First-principles data

- subsurface interstitial Cl under the Si/Ti-terminated C54-TiSi$_2$(131) surface, axes a < b < c, 1.4 Cl atoms/nm², most stable site 2.15–4.3 Å below the surface: rev-vdW-DF2 (remark: a host atom moved far off its site; metastable, as a structure with a displaced host atom lies over 1 eV lower) lowest of the three Cl normal-mode frequencies in a rigid host 188 1/cm, Cl vib. freq. (fixed host, 2nd highest of 3 modes) 202 1/cm, vibrational wavenumber of Cl in the frozen host (highest of its three modes) 377 1/cm
- adsorbed Cl atom on the Mo(111) surface, most favorable site, 1.9 Cl atoms nm⁻²: rev-vdW-DF2 lowest of the three Cl normal-mode frequencies in a rigid host 63 1/cm, Cl vib. freq. (fixed host, 2nd highest of 3 modes) 79 1/cm, vibrational wavenumber of Cl in the frozen host (highest of its three modes) 237 1/cm
- added chlorine atom in amorphous Ta$_{50}$C$_{25}$N$_{25}$, in one cell, at the highest saddle of the easiest endless path, with nearby atoms Ta 2.34, Ta 2.35, Ta 2.35, N 2.57, Ta 2.57 Å away: r2SCAN (remark: a learned potential made the glass; no mode is imaginary here, as the unstable one also moves the host) lowest of the three normal-mode frequencies of chlorine in a rigid host 95 1/cm, intermediate of the three vibrational eigenfrequencies of the Cl atom in a static host 354 1/cm, vibrational frequency ν$_{max}$ of Cl (highest of 3 modes, fixed host) 475 1/cm